DFT results

Bi2MnFeO6 (R3), +2% biaxial strain in the (0001) plane by PBEsol → atomic volume 12 Å^3/atom
LuGaO3 (P6_3/mmc), -2.4% biaxial strain in the (11-20) plane, other dimensions held by PET-MAD-S 1.6 (machine-learned potential) → energy relative to the unstrained structure 18.35 meV per atom, direction-averaged in-plane stress σ_ip (positive for tension) -10.84 GPa